Computed values

H2S adsorbed on bare GaN(10-10), coverage 1.01 per nm², reacted: split into SH (on Ga) and H (on N), 1 S-H bond opened | r2SCAN+rVV10 (remark: not checked against measurements) | reaction energy for chemisorption from the gas, with reaction at the surface (negative = exothermic) -2.77 eV
gas-phase dissociative ionization e⁻ + GaMe(OAc) → GaMe + OAc⁺ (rearranged) + 2 e⁻ | B2GP-PLYP-D3(BJ)//ωB97X-D3(BJ) (remark: not checked against measurements) | reaction threshold energy from thermochemistry at 0 K 10.74 eV
indium zinc oxide (amorphous, 1 In per 1 Zn), In atom (bonded to 6 O; to 5 O without the defect; 2.59 Å from the defect) at interstitial H (charge +1; as a hydroxyl; nearest metals In at 2.6 Å, In at 2.6 Å, In at 2.7 Å, In at 2.8 Å and In at 2.8 Å) | LAK on r2SCAN geometries (remark: such values missed their lab check, which had only other elements; a learned potential made the glass; includes a lasting rearrangement of the glass) | ¹¹⁵In quadrupolar coupling constant C_Q -210 MHz
O-vacancy defect near the interface between SiO<sub>2</sub> and GaN(1-100), within a-SiO<sub>2</sub>, 4.3 Å beyond interface 2, first shell of 2 Si | HISS (remark: one site in one model; shallow levels aren't counted) | charge state with minimum formation energy at the GaN VBM 2 e | favored charge state under n-type-limit conditions, E<sub>F</sub> = E<sub>C</sub> of GaN 0.00 e
bare amorphous InGaZnO4, Cl atom (bonded to B) of intact adsorbed BCl3, coverage 0.86 per nm² | PBEsol ΔSCF on r2SCAN+rVV10 geometries (remark: its lab check passed, but had no case like this; one small patch, and a learned potential made the glass; partly dissociated, with a bond stretched by over 18%; at best metastable, as a reacted form is lower) | Cl 2p3/2 binding energy (referenced to the vacuum level of the adsorbate-free surface, calibrated to one measured line) 205.17 eV
the first intermediate in the aqueous cleavage of the Si-Ge bond of SiH2(GeH3)-GeH3 (a cluster model of SiGe) by NH2O⁻, 3 further explicit waters, etchant at 1 mol/L, associative path; at this point: adduct | ωB97M-V/SMD//B3LYP-D4 | Wiberg bond index (WBI) for the Si-Ge bond to the departing group 0.72 | IAO atomic charge at the Si centre 0.59 e | partial charge on the leaving germanium from intrinsic atomic orbital analysis -0.01 e | Si-O WBO (newly formed bond) 0.41
heavily hydrogen-doped ZnO (P63mc, 6.25% of the oxygen replaced, 2.6×10²¹ dopant atoms/cm³), ordered neutral dopants, r2SCAN lattice parameters of the pristine host, site symmetry 3m, spin-orbit coupling neglected | TASK on r2SCAN geometries (remark: the same calculation in HSE06 missed its lab check; another form is close in energy, and other methods may prefer it) | computed bandgap shift of the undoped host with the same number of added electrons and a uniform compensating background -0.145 eV | increase in the absorption threshold energy on adding the same number of electrons to the undoped host in jellium 1.833 eV | electron optical effective mass (undoped host, same electron concentration, jellium background) 0.556 m_e | unscreened free-carrier plasma energy of the undoped crystal with as many electrons and a uniform neutralising background 2.56 eV
clean TiN(100), bis(tert-butylimido)bis(dimethylamido)molybdenum adsorbed on a full inhibitor layer of butanethiol (bound by BuSH → C4H9S* + ½ H2; 5.6 per nm²), 1.78 nm² supercell, gas pressure 10 Pa | transition-state theory on optB88-vdW//r2SCAN+rVV10 (remark: not checked against measurements; the reference layer relaxed to a lower form; with estimated vibrations) | log10(equilibrium coverage) of the molecularly adsorbed species at 250 °C, as a fraction of sites and with reactions neglected -8.8
Σ11 (77-1)/(-5-57)[1-10] asymmetric tilt grain boundary in diamond-cubic C | HSE06 (remark: from thin grains and few k-points, so it can be tenths of an eV off; the two grains' band edges are offset, which narrows the gap; a lower structure may exist) | computed band-gap energy 5.25 eV | highest occupied level relative to the bulk valence band maximum -0.32 eV | lowest unoccupied state relative to the bulk CB minimum -0.38 eV
a-InGaZnO (In:Ga:Zn = 2:1:1), In atom (neighbours O at 2.13, 2.16, 2.28, 2.29 and 2.39 Å; nearest metal Ga at 3.21 Å; 1.94 Å from the defect) with the most spin in its sphere at an O vacancy (charge +1; the missing O was bonded to 3 In and 1 Ga; nearest metals In at 1.9 Å, In at 2.0 Å, Ga at 2.4 Å, In at 2.8 Å and Zn at 3.3 Å) | HSE06 on r2SCAN geometries (remark: a learned potential made the glass; it may ionize in a larger cell; this form is never the stable one in HSE06) | l = 0 component of the spin population in the atom's PAW augmentation sphere 0.151 electrons | p-projected spin density integrated over the atomic PAW sphere 0.062 electrons | net spin of d character in the atom's projector augmented-wave sphere 0.004 electrons
the gas-phase reaction ZnCl(OSiH3) → Zn(OSiH3) + Cl | r2SCAN-D4//PBE0-D3(BJ) | BDE_298 431.3 kJ mol⁻¹
BaGa2H2 (P-3m1), r2SCAN structure | r2SCAN + Boltzmann transport with a constant mean free path (remark: this method missed its lab check; its Fermi surface is small, so slight doping could change this greatly; the mean Hall coefficient's sign depends on the scattering that is assumed; the bands' parts of the mean Hall coefficient nearly cancel, so unequal scattering could change even its sign) | 295 K ordinary Hall coeff. (low field, B along a, − for electrons, + for holes) -133 ×10⁻¹⁰ m³/C | ordinary Hall coefficient R<sub>0</sub> in the low-field limit (T = 295 K, H ∥ c, negative for electrons) 84.3 ×10⁻¹⁰ m³/C | 295 K ordinary Hall coeff. (low field, avg. over directions, − for electrons, + for holes) -60.7 ×10⁻¹⁰ m³/C
(2×1)-reconstructed Si(100) carrying one H on every dimer atom and 0.8 adsorbed HF/nm², cell area 1.18 nm² | r2SCAN+rVV10 (remark: a rebuilt layer, which a real surface needn't reach; from a provisional projection) | mean ICOHP in the starting surface of the silicon–silicon back bonds that remain intact, surface Si subsequently bonded to 1 added F -5.49 eV | mean ICOHP per intact Si–Si back bond in the modified surface, surface Si carrying 1 added F -5.69 eV
gaseous AlMe2I⁻, doublet, anion of: iododimethylaluminium | ωB97X-D3(BJ) | aluminum–carbon distance (centre to ligand) 2.002 Å | Al–I separation 2.647 Å | ∠C–Al–C 112 ° | bond angle ∠(C–Al–I) 105 °
beta-silicon nitride, N<sub>Si</sub>, net spin moment: 0 μB for charge -3, 1 μB for charge -4, metastable defect configuration for charge -3 | HSE06 (remark: a lower electronic state was found; one charge is never the lowest (negative U); the same atoms are lower as another defect; an unsure charge correction; one vibration describes it poorly; such values missed their lab check) | Huang–Rhys factor in charge state -3, starting from the geometry of charge state -4 21 | effective phonon energy ħΩ in charge state -3, along the -3/-4 configuration coordinate 60 meV | effective phonon energy ħΩ in charge state -4, along the -3/-4 configuration coordinate 54 meV | FWHM at 0 K of the luminescence from hole capture by a centre of charge -4 0.48 eV
Ca and Ti co-doped wurtzite GaN (25% and 25% of cation sites, respectively), fully relaxed Ga<sub>24</sub>Ca<sub>12</sub>Ti<sub>12</sub>N<sub>48</sub> supercell, one special quasi-random structure | LDA (remark: not checked against measurements) | c-axis longitudinal acoustic velocity with piezoelectric stiffening 6.68 km/s